DFT results

Y3NiAl4 [No. 229]
functional: PET-OMAD-S (machine-learned potential)
bulk modulus K: 69 GPa

Sc2ZnAl3 [No. 166]
functional: DFT-PBEsol
bulk modulus K: 93 GPa

Y2AgF8 [No. 12]
functional: DFT-PBEsol
bulk modulus K: 56 GPa

Na5Ge2 [R-3m]
functional: SevenNet-0 (machine-learned potential)
bulk modulus K: 16 GPa

manganese metasilicate [No. 148]
functional: rigid-ion Morse (force field)
bulk modulus K: 163 GPa
experimental value: MnSiO3 (clinopyroxene P21/c): bulk modulus 102 GPa

Ag2SiS3 [No. 9]
functional: DFT-HSE06
bulk modulus K: 53 GPa

HfTi2S3 [No. 190]
functional: DFT-PBEsol
bulk modulus K: 157 GPa

Pb3Cd2SeTe4 [R-3m]
functional: MACE-MPA-0 (machine-learned potential)
bulk modulus K: 42 GPa